Computed values

1. Gd2FeCoSi2 [P-4m2]: r²SCAN unscreened Drude plasma energy 3.16 eV, lowest unscreened intraband plasma energy over electric-field directions 2.49 eV, first (lowest) plasmon energy 16.02 eV, plasmonic figure of merit −ε′/ε″ at 633 nm 0.03, solar-weighted absorptance of an optically thick sample 51 %, T_vis of a 10 nm film 39 %
2. CsBaFe₂Br₈ [P1]: r2SCAN+U+rVV10 mean atomic volume 36.0 Å³/atom
3. Ca2BeMnO5 [Cmc21]: r2SCAN+U shifted to the HSE06 gap energy at which direct absorption first reaches 1 per micrometre 3.45 eV, computed excess of the optical onset over the energy gap 0.52 eV, energy at which direct absorption first reaches 10 per micrometre 3.89 eV, α_direct at λ = 589 nm 0.00 per μm, photovoltaic efficiency limit of a 0.5 μm film from direct optical transitions 1.2 %
4. PbUS3 [Pnma]: r2SCAN+rVV10 electric field gradient (EFG) V_zz at lead nuclei 14.2 ×10²¹ V/m², Pb quadrupolar asymmetry parameter η_Q 0.49
5. C₂HAgN₄O₂ [P2₁/c]: r2SCAN+rVV10 average Bader volume per Ag atom 20.2 Å³, average Bader volume per C atom 6.2 Å³, average Bader volume per O atom 14.6 Å³, average Bader volume per N atom 10.5 Å³, average Bader volume per H atom 4.5 Å³
6. Mn₂BiTe [P6̄m2]: r²SCAN reflectivity (450 nm) 47 %, reflectivity (550 nm) 57 %, reflectivity (633 nm) 55 %, reflectivity (650 nm) 54 %
7. C₁₇H₁₄O₆ [P1̄]: r2SCAN+rVV10 H–O nearest-neighbor distance 0.98 Å, C–H nearest-neighbor distance 1.08 Å, C–O nearest-neighbor distance 1.26 Å, distance between nearest carbon atoms 1.36 Å
8. CaY2Au6 [P6/mmm]: r²SCAN N(E_F) including spin-orbit coupling 0.57 per eV per atom
9. Rb₃LiCr₂Br₉ [P3̄m1]: r2SCAN+U+rVV10 μ_0M_s 0.19 T
10. Ta₄Ni₉Cu₃ [Pmm2]: r²SCAN average Bader charge of Ta 1.34 e, average Bader charge of Ni -0.49 e, average Bader charge of Cu -0.31 e
11. Sc4HfGa5 [P4/mmm]: r²SCAN 3d orbital population per Sc atom (occupied states) 1.9, centre of gravity of the occupied Sc 3d states with respect to the Fermi energy -1.82 eV, 5d orbital population per Hf atom (occupied states) 3.1, centre of gravity of the occupied Hf 5d states with respect to the Fermi energy -2.22 eV, 4s orbital population per Ga atom (occupied states) 1.2, centre of gravity of the occupied Ga 4s states with respect to the Fermi energy -6.67 eV
12. Ca4PdO6 [R-3c]: r²SCAN average electron effective mass 2.60 m_e
13. La₃Rh₇Cu₂ [R3̄m]: r²SCAN real part of the dielectric function at 633 nm -7.3, imaginary permittivity ε″ at 633 nm 27
14. K₃Ta(O₂)₄ [I4̄2m]: r²SCAN computed smallest same-k valence-to-conduction gap with SOC 4.11 eV
15. Cs₂InVI₆ [C2/m]: r2SCAN+U+rVV10 modulus of the indium nuclear quadrupole coupling e²Qq/h 11.5 MHz, highest-frequency In NQR line 1.77 MHz, electric field gradient (EFG) V_zz at vanadium nuclei 6.94 ×10²¹ V/m², V quadrupolar asymmetry parameter η_Q 0.33, modulus of the vanadium nuclear quadrupole coupling e²Qq/h 8.73 MHz, highest-frequency V NQR line 1.85 MHz
16. Mn₅Cr₄O₁₂ [P1̄]: r2SCAN+U single-crystal elastic constant C24 -0.1 GPa, single-crystal elastic constant C25 6.4 GPa, single-crystal elastic constant C26 2.7 GPa, single-crystal elastic constant C34 1.5 GPa, single-crystal elastic constant C35 -0.8 GPa, single-crystal elastic constant C36 -1.1 GPa